Crystal & Case & Theory & Remark & Result \\
\hline
clean Ru(0001) & reaction C2H3O2* → C2H3O* + O* at a full inhibitor layer of acetic acid (bound by AcOH → C2H3O2* + ½ H2; 7.6 per nm²), 1.57 nm² surface unit cell & RPBE//r²SCAN+rVV10 & r2SCAN+rVV10 missed its lab check on layers' densities and losses; other bonds change too; the products may lie far above their lowest places & energy of reaction to the adsorbed products 2.47 eV \\
*MoO2Br2 → *MoOBr2 + *O over Mo(321) & - & optB88-vdW//rev-vdW-DF2 & this method puts whole depositions too far uphill; a pose with a barely broken bond is lower & ΔE of reaction with adsorbates at infinite separation -0.26 eV \\
α-cristobalite SiO2(101) at a single-silanol coverage of 4.9 groups/nm² & etch step (*O)2TiF2 + HF(g) → (*O)TiF3 + *OH (HF breaking the Ti-O back bond; once the site has reacted with 1 HF; Ti in place of the reacting Si atom; the site also has a dative bond to *OH), 1.63 nm² supercell & rev-vdW-DF2//r²SCAN+rVV10 & not checked against measurements; other bonds change too & reaction energy from separated reactants to product at the most favorable site found -0.48 eV \\
the reaction BH2Br* → BH2* + Br* on W(110) & - & rev-vdW-DF2 & not checked against measurements & ΔE of reaction with adsorbates at infinite separation -0.94 eV \\